Task: estimate the rev-vdW-DF2 result for the C(CH$_2$CH$_3$)(O)CCCCH ring adsorbed on Ru(10$\bar{1}$5).
Answer: net Bader charge of the adsorbate -1.57 e, work function change upon adsorption at one adsorbate per 1.35 nm² -0.25 eV and highest harmonic wavenumber of the adsorbate 3040 cm^-1